First-principles data

rev-vdW-DF2 gives the band of the Hf-N stretch of N bonded to two C and Hf (mixed with the torsion of CH3 bonded to N; the lower in wavenumber of 2 such; one mode per cell) at the reacting site after the step Hf(NMe2)4 → Hf(NMe2)3* + NMe2* on Ru(0001), with a quarter layer of O in hcp hollows (2×2) (1.0 nm² cell) (remark: such values missed their lab check in r2SCAN+rVV10; the product may have lower forms) a harmonic normal-mode frequency of 313 cm⁻¹. rev-vdW-DF2 predicts that the band of the O-H stretch of OH bonded to three Mg (9 modes per cell) at the reacting site before the step O-H* + Hf(NMe2)4 → O-Hf(NMe2)3* + HNMe2 on MgO(111) with a bridging OH density of 13.1 nm⁻² (0.9 nm² surface cell) (remark: such values missed their lab check in r2SCAN+rVV10) has a harmonic vibrational frequency (intensity-weighted average) of 3779 cm⁻¹. rev-vdW-DF2 gives the band of the bend of OH bonded to Si (mixed with the Si-O stretch of OH bonded to Si; motion of the slab's own bonds; the 3rd highest in wavenumber of 3 such; 2 modes per cell) at the reacting site before the step O-H* + SiMe3(OMe) → O-SiMe2(OMe)* + CH4 on amorphous SiO2 with 4.1 OH/nm² (1.5 nm² surface cell) (remark: such values missed their lab check in r2SCAN+rVV10; one small patch, and a learned potential made the glass) a harmonic vibrational frequency (intensity-weighted average) of 846 cm⁻¹. DFT-PBEsol predicts that the band of the bend of CH bonded to two C and Co (mixed with the skeletal bend at CH bonded to two C and Co; the 6th highest in wavenumber of 6 such; 5 modes per cell) at the reacting site after the step CoCp(CO)2 → Co(C5H5)(CO)* + CO* on bare rhodium (111) substrate (1.0 nm² surface cell) (remark: such values missed their lab check in r2SCAN+rVV10; the product may have lower forms) has a harmonic vibrational frequency (intensity-weighted average) of 816 cm⁻¹. r2SCAN+rVV10 gives the band of the bend of OH bonded to two Hf and Mo (the higher in wavenumber of 2 such; one mode per cell) at the reacting site before the step O-H* + O-MoO2Cl* → (O)2MoO2* + HCl (earlier: MoO2Cl2 binds at O-H and loses Cl as HCl) on (001) facet of monoclinic HfO2 hydroxylated to 7.6 bridging OH sites per nm² (1.1 nm² surface cell) (remark: such values missed their lab check in r2SCAN+rVV10) a harmonic normal-mode frequency of 789 cm⁻¹. DFT-PBEsol predicts that the band of the bend of OH bonded to Si (the lower in wavenumber of 2 such; 10 modes per cell) at the reacting site before the step O-H* + HfCl4 → O-HfCl3* + HCl on 4H-SiC(0001) with 1 ML of OH atop the surface Si atoms (1.0 nm² surface cell) (remark: an idealized termination) has a harmonic vibrational frequency (intensity-weighted average) of 994 cm⁻¹. rev-vdW-DF2 gives the band of the C-C stretch of CH2 bonded to C and Ru (mixed with the umbrella of CH3 bonded to C; scissor of CH2 bonded to C and Ru; the higher in wavenumber of 2 such; one mode per cell) at the reacting site after the step Ru(dmbd)(CO)3 → Ru(dmbd)(CO)2* + CO (dmbd = 2,3-dimethylbutadiene) on β-Si3N4(0001) with 6.0 NH2 and 6.0 NH per nm² (1.5 nm² cell) (remark: such values missed their lab check in r2SCAN+rVV10; the product may have lower forms) a harmonic normal-mode frequency of 1311 cm⁻¹. DFT-r2SCAN predicts that a Fe dopant on a Ga site paired with the Be interstitial in α-gallium nitride (charge +2, Cs symmetry, local vibrational mode: the highest of 5) has a mode frequency (harmonic) of 845 cm⁻¹ and a mode wavenumber in the harmonic approximation (one N 1.66 Å from the defect's Be labelled as ¹⁵N rather than ¹⁴N) of 840 cm⁻¹.